titanium silicocarbide (No. 194), Ti-site Pd (PdTi), lowest-energy inequivalent site by PBEsol on r2SCAN geometries (remark: not checked against measurements) → solution energy (against bulk Pd and bulk Ti) 2.95 eV
an extra Rh atom in densified amorphous SiO2, charge +3, Fermi level at mid-gap, mean over cells' lowest sites by DD-PBE0 on r2SCAN geometries (remark: not checked against measurements; the glass is a bond-switching model) → solution energy (against a free Rh atom) 3.91 eV
vanadium aluminium carbide (No. 194), N interstitial defect (N_i), most favorable position, N surrounded by 3 Al and 2 V atoms, with respect to N in gaseous N2 by r2SCAN+rVV10 on rescaled r2SCAN geometries (remark: not checked against measurements) → solution energy (without zero-point energy) -0.91 eV, solution energy (with zero-point energy from r2SCAN) -0.88 eV
molybdenum monocarbide (No. 187), Mo-site Cr (CrMo) by RPBE on r2SCAN geometries (remark: not checked against measurements) → solution energy (against bulk Cr and bulk Mo) 0.66 eV